Calculated properties

Sn₃W₂O₉ (P2₁/c, No. 14) by r2SCAN meta-GGA → clamped-ion permittivity ε∞ computed with the r2SCAN functional 4.11
Rb₂BaPb₂UO₉ (P-3m1, No. 164), (10-11) surface by r2SCAN meta-GGA → surface formation energy 0.95 J m⁻²
Sn2TeSe (R3m) by HSE06 hybrid DFT → calculated VBM–CBM gap 0.22 eV
Li₃Mn₃Sn₂ (Cmmm, No. 65) by r2SCAN meta-GGA → modulus of rigidity (G) 30 GPa, tensile modulus 75 GPa
NiAl4 (Imma) by r2SCAN meta-GGA → magnetic moment per atom 0.00 μB per atom
LiGeN (R3m) by HSE06+D3 → calculated Eg (direct) 3.23 eV, ρ 4.49 g/cm^3, energy relative to competing phases 143 meV/atom
3R-CuRhO₂ by Boltzmann transport at a constant relaxation time (r²SCAN's bands fitted to HSE06's, with spin-orbit coupling) → maximum n-type power factor at 600 K (τ = 10 fs) 56.7 μW/(cm K²), maximum n-type power factor along the best axis at 600 K (τ = 10 fs) 56.8 μW/(cm K²), p-type PF_max (600 K, τ = 10 fs) 54.2 μW/(cm K²), p-type PF_max (best axis, 600 K, τ = 10 fs) 74.6 μW/(cm K²), conductivity effective mass m*c at 600 K for an electron concentration of 10²¹ cm⁻³ 0.67 mₑ, S (n-type, 10²¹ cm⁻³, 600 K, constant τ) -115 μV/K
TaMo8Fe (P4/m), (310) surface by r2SCAN meta-GGA → work function 4.60 eV
HgCdS2 (P-4m2), bands: hse06, direction: fastest, kelvin: 300, field: 100, length: 50 by ensemble Monte Carlo (on r²SCAN's valleys corrected by HSE06) → peak electron drift velocity 2.10 10⁷ cm/s, electric field to reach 90% of the maximum electron drift velocity 28 kV/cm, mean electron velocity over the first 50 nm of travel (E = 100 kV/cm) 3.40 10⁷ cm/s, MC-simulated electron mobility μn along the applied field 800 cm²/Vs
HfW3O8 (P3m1) by r2SCAN meta-GGA → ρ 10.29 g/cm^3, energy relative to competing phases 30 meV/atom, cohesive energy (E_coh) 6.91 eV/atom
LiBe₂NOF₆ (P3₁21, No. 152), (20-21) surface by r²SCAN+D3 (remark: perhaps lowered by a distortion) → surface formation energy 0.44 J m⁻²
LiSi₂As₃ (Cmc2₁, No. 36) by r2SCAN meta-GGA → ρ 3.68 g/cm^3, energy relative to competing phases 28 meV/atom, cohesive energy (E_coh) 3.52 eV/atom
Cs₄KSiBiAs₂ (P2₁/m, No. 11), temperature: 300 by HSE06 hybrid DFT → lattice thermal conductivity along the c axis at 300 K (BTE, HSE06) 0.19 W/m-K
KLiBa₂Ir₂O₉ (P6₃/mmc, No. 194), (10-10) surface by r2SCAN meta-GGA → surface formation energy 0.56 J m⁻²
bismuth tantalate (C2/c, No. 15), (111) surface by r2SCAN meta-GGA → surface formation energy 0.78 J m⁻²
HfMn₆GaSn₅ (P-6m2, No. 187) by r2SCAN meta-GGA → magnetic moment per atom 0.00 μB per atom
GaV₃O₉ (C2/c, No. 15) by r²SCAN, of the electrons alone, at long wavelengths → Δn 0.043, refractive index n 1.954
Ba₆O₅ (P4/mmm, No. 123), spin-orbit: if heavy by r2SCAN meta-GGA → logarithmic moment ω_log of the Eliashberg spectral function at the r2SCAN level, after any spin-orbit correction 10.7 meV, defect-free London length λL 106 nm, clean-limit coherence length (r2SCAN, with any SOC correction) 1104 nm, λ × mean-squared phonon energy from r2SCAN (SOC correction included, if any) 116 meV²
Y₂Rh₃Cu (R-3m, No. 166), spin-orbit: if heavy by isotropic Eliashberg theory in r²SCAN → isotropic Eliashberg Tc (r2SCAN, SOC-corrected where applicable) 0.2 K
PbDyBi₃Si₃O₁₃ (P6₃, No. 173) by r2SCAN meta-GGA → ρ 7.41 g/cm^3, energy relative to competing phases 9 meV/atom
Zn₃InP₃ (P4₂/nmc, No. 137) by r2SCAN meta-GGA → calculated Eg (direct) 0.56 eV
V₂B (P4₂/mnm, No. 136) by r2SCAN meta-GGA → magnetic moment per atom 0.00 μB per atom
vanadium monoxide (Pmmn, No. 59) by r²SCAN+U → incompressibility 180 GPa
SrCaV₄O₈ (C2, No. 5) by r²SCAN+U → modulus of rigidity (G) 101 GPa, tensile modulus 255 GPa